Simulation summary

r2SCAN shifted to the HSE06 gap run on trigonal Rb2GdDyO4 in P-3m1 finished: n(E ⊥ c) at 589 nm = 1.90, n_c(589 nm) = 1.83
r2SCAN shifted to the HSE06 gap run on monoclinic Cu2B2Se3S in C2 finished: refractive index at 589 nm in a direction 15° from the a axis = 2.96, index of refraction for b-polarized light (589 nm) = 3.04, 589 nm refractive index for polarization 43° off the c-axis = 3.05
r2SCAN+rVV10 shifted to the HSE06 gap run on rhombohedral BaCaSbI in R-3m finished: n(E ⊥ c) at 589 nm = 2.66, n_c(589 nm) = 2.56
r2SCAN+U shifted to the HSE06 gap run on Mn8O21 in P-1 finished: refractive index at 589 nm in a direction 44° from the a axis = 1.76, refractive index n at 11° from [010] (λ = 589 nm) = 2.71, refractive index at 589 nm in a direction 47° from the a axis = 2.98
r2SCAN shifted to the HSE06 gap run on rhombohedral Sr2CuO2Cl in R-3m finished: n(E ⊥ c) at 589 nm = 1.88, n_c(589 nm) = 1.80
r2SCAN+rVV10 shifted to the HSE06 gap run on monoclinic FrAgPS3 in C2/m finished: refractive index at 589 nm in a direction 8° from the a axis = 2.17, index of refraction for b-polarized light (589 nm) = 2.22, refractive index (589 nm, nearly ⊥ ab plane) = 2.25
r2SCAN shifted to the HSE06 gap run on KBiP2S6 in P21 finished: refractive index at 589 nm in a direction 22° from the a axis = 2.59, index of refraction for b-polarized light (589 nm) = 2.61, 589 nm refractive index for polarization 24° off the c-axis = 2.68
r2SCAN+rVV10 shifted to the HSE06 gap run on triclinic C18H20N8O2Pt in P-1 finished: refractive index at 589 nm in a direction 26° from the a axis = 1.64, refractive index n at 4° from [010] (λ = 589 nm) = 1.84, 589 nm refractive index for polarization 29° off the c-axis = 1.93